DFT results

According to GGA-PBEsol, neutral V<sub>Cu</sub> in Al1 Cu1 Pt2 (Pmmm, no. 47) (pure-element reservoirs, 32-atom supercell) has a defect formation enthalpy ΔH<sub>f</sub> of 1.04 eV.
According to r²SCAN, neutral V<sub>S</sub> (site 1 of 3) in Rb1 S5 Tl1 (Cm, no. 8) (pure-element reservoirs, 28-atom supercell) has a defect formation enthalpy ΔH<sub>f</sub> of 0.32 eV.
At the PET-MAD-S 1.6 (machine-learned potential) level, neutral V<sub>Sb</sub> (next to 2 S and 4 Te) in a sheet of ordered Sb<sub>2</sub>S<sub>0.5</sub>Te<sub>2.5</sub> (pure-element reservoirs, 40-atom supercell) shows a defect formation enthalpy ΔH<sub>f</sub> of 1.16 eV.
According to SevenNet-0 (machine-learned potential), neutral Cr<sub>V</sub> (8-fold site) in Cr1 Fe3 V4 (P4/mmm, no. 123) (pure-element reservoirs, 32-atom supercell) has a defect formation enthalpy ΔH<sub>f</sub> of 0.29 eV.
At the HSE06+D3(BJ) level, neutral V<sub>F</sub> (6-fold site) in F2 I1 La1 (R-3m, no. 166) (pure-element reservoirs, 32-atom supercell) (remark: doubtful: it includes the strain energy of another functional's geometry) shows a defect formation enthalpy ΔH<sub>f</sub> of 6.32 eV.
At the GGA-PBEsol level, neutral V<sub>Ge</sub> in C3 Ge1 Si4 (Amm2, no. 38) (pure-element reservoirs, 32-atom supercell) shows a defect formation enthalpy ΔH<sub>f</sub> of -0.71 eV.
At the r2SCAN+D3(BJ) level, neutral V<sub>S</sub> (site 4 of 7) in ordered MoS<sub>1.75</sub>Te<sub>0.25</sub> (P3m1, no. 156) (pure-element reservoirs, 36-atom supercell) shows a defect formation enthalpy ΔH<sub>f</sub> of 3.46 eV.
According to HSE06, neutral Y<sub>Ru</sub> in Ru1 Si1 Y1 (P4/nmm, no. 129) (pure-element reservoirs, 24-atom supercell) (remark: doubtful: it includes the strain energy of another functional's geometry) has a defect formation enthalpy ΔH<sub>f</sub> of 3.53 eV.
According to optB88-vdW, neutral Se<sub>i</sub> in Pb5 S3 Se1 Te1 (Imm2, no. 44) (pure-element reservoirs, 30-atom supercell) (remark: doubtful: it includes the strain energy of another functional's geometry) has a defect formation enthalpy ΔH<sub>f</sub> of 1.73 eV.
At the LDA level, neutral In<sub>Mg</sub> in Br3 In1 Mg1 (Pnma, no. 62) (pure-element reservoirs, 40-atom supercell) (remark: doubtful: it includes the strain energy of another functional's geometry) shows a defect formation enthalpy ΔH<sub>f</sub> of 2.71 eV.
According to SCAN+rVV10, neutral Nb<sub>Co</sub> (next to 4 Co, 2 Cr and 6 Nb) in Co1 Cr1 Nb1 (Amm2, no. 38) (pure-element reservoirs, 36-atom supercell) (remark: doubtful: it includes the strain energy of another functional's geometry) has a defect formation enthalpy ΔH<sub>f</sub> of 0.84 eV.
At the TM level, neutral V<sub>Ir</sub> in Ca1 H6 Ir1 Na1 (F-43m, no. 216) (pure-element reservoirs, 72-atom supercell) (remark: doubtful: it includes the strain energy of another functional's geometry) shows a defect formation enthalpy ΔH<sub>f</sub> of 8.57 eV.
At the PET-OMAD-S (machine-learned potential) level, a neutral As vacancy (5-fold site) in Ca2Cu4GeAs3 (P-4m2) (30-atom cell, from the pure elements) shows a defect formation enthalpy ΔH<sub>f</sub> of 2.64 eV.
At the HSE06 level, neutral V<sub>Sr</sub> in Co2 N2 Sr1 (I4/mcm, no. 140) (pure-element reservoirs, 30-atom supercell) (remark: doubtful: it includes the strain energy of another functional's geometry) shows a defect formation enthalpy ΔH<sub>f</sub> of 3.36 eV.
At the PET-MAD-S 1.6 (machine-learned potential) level, neutral Se<sub>Mo</sub> (next to 6 S) in Mo2 S5 Se3 V2 (Pm, no. 6) (pure-element reservoirs, 24-atom supercell) (remark: doubtful: it includes the strain energy of another functional's geometry) shows a defect formation enthalpy ΔH<sub>f</sub> of 5.69 eV.
According to r2SCAN+D3(BJ)-ATM, neutral Ta<sub>i</sub> in Cu3 S3 Ta1 Te1 (R3m, no. 160) (pure-element reservoirs, 32-atom supercell) (remark: doubtful: it includes the strain energy of another functional's geometry) has a defect formation enthalpy ΔH<sub>f</sub> of 3.56 eV.
At the PET-OMat-S (machine-learned potential) level, neutral In<sub>Hg</sub> (11-fold site) in Ba3 Hg10 In1 (C2/m, no. 12) (pure-element reservoirs, 28-atom supercell) shows a defect formation enthalpy ΔH<sub>f</sub> of -0.09 eV.
At the PET-OMat-S (machine-learned potential) level, neutral Pt<sub>Se</sub> (site 2 of 3) in a sheet of Pt1 Se6 Ta2 (pure-element reservoirs, 27-atom supercell) shows a defect formation enthalpy ΔH<sub>f</sub> of 1.89 eV.
At the GGA-PBEsol level, a neutral P vacancy in Ga3PAs2 (C222) (24-atom cell, from the pure elements) shows a defect formation enthalpy ΔH<sub>f</sub> of 3.18 eV.
At the vdW-DF2 level, neutral Sr<sub>i</sub> in Li2 Se2 Sr1 (P-3m1, no. 164) (pure-element reservoirs, 30-atom supercell) (remark: doubtful: it includes the strain energy of another functional's geometry) shows a defect formation enthalpy ΔH<sub>f</sub> of 3.94 eV.
According to HSE06, neutral B<sub>i</sub> in Cu9 Ge1 Zn2 (P4/mmm, no. 123) (pure-element reservoirs, 48-atom supercell) (remark: doubtful: it includes the strain energy of another functional's geometry) has a defect formation enthalpy ΔH<sub>f</sub> of 2.55 eV.
According to r2SCAN+rVV10, neutral V<sub>Ta</sub> in Fe4 Sc1 Ta1 (F-43m, no. 216) (pure-element reservoirs, 24-atom supercell) (remark: doubtful: it includes the strain energy of another functional's geometry) has a defect formation enthalpy ΔH<sub>f</sub> of 3.46 eV.
According to PET-OMAD-S (machine-learned potential), neutral H<sub>i</sub> in Ag1 Sb1 Sn1 (F-43m, no. 216) (pure-element reservoirs, 24-atom supercell) has a defect formation enthalpy ΔH<sub>f</sub> of 0.74 eV.
At the PET-OMat-S (machine-learned potential) level, neutral As<sub>Pd</sub> (next to 3 As, 8 Pd and 1 Pt) in As2 Pd8 Pt1 (P-1, no. 2) (pure-element reservoirs, 33-atom supercell) shows a defect formation enthalpy ΔH<sub>f</sub> of 0.07 eV.
According to r²SCAN, a neutral Cu vacancy (site 5 of 7) in Cu14ZnSn (Amm2) (48-atom cell, from the pure elements) has a defect formation enthalpy ΔH<sub>f</sub> of 1.27 eV.
According to r²SCAN, a neutral P-on-Be antisite in NaBeP (P63/mmc) (54-atom cell, from the pure elements) (remark: doubtful) has a defect formation enthalpy ΔH<sub>f</sub> of 2.27 eV.
According to r2SCAN+SOC, a neutral Cu-on-Ga antisite in AuCu5Ga2 (I4/mmm) (32-atom cell, from the pure elements) (remark: doubtful: it includes the strain energy of another functional's geometry) has a defect formation enthalpy ΔH<sub>f</sub> of 0.25 eV.
At the HSE06 level, neutral Si<sub>Ge</sub> in Ge1 Nb2 Ni2 Si1 (P4mm, no. 99) (pure-element reservoirs, 24-atom supercell) (remark: doubtful: it includes the strain energy of another functional's geometry) shows a defect formation enthalpy ΔH<sub>f</sub> of -0.63 eV.
At the r²SCAN level, a neutral O vacancy in InCu3O2 (Pccm) (24-atom cell, from the pure elements) (remark: doubtful: two programs disagree under PBEsol) shows a defect formation enthalpy ΔH<sub>f</sub> of 2.62 eV.
At the LDA level, neutral V<sub>Y</sub> (next to 2 C and 1 N) in C3 N1 Y8 (R-3m, no. 166) (pure-element reservoirs, 24-atom supercell) (remark: doubtful: it includes the strain energy of another functional's geometry) shows a defect formation enthalpy ΔH<sub>f</sub> of 3.49 eV.
At the GGA-PBEsol level, neutral Vac<sub>V</sub> (14-fold site) in Al2 C1 V6 (Immm, no. 71) (pure-element reservoirs, 36-atom supercell) shows a defect formation enthalpy ΔH<sub>f</sub> of 3.32 eV.
At the optB88-vdW level, neutral Nb<sub>i</sub> in Nb2 S8 Sn1 Zr1 (P2/m, no. 10) (pure-element reservoirs, 24-atom supercell) (remark: doubtful: it includes the strain energy of another functional's geometry) shows a defect formation enthalpy ΔH<sub>f</sub> of -1.39 eV.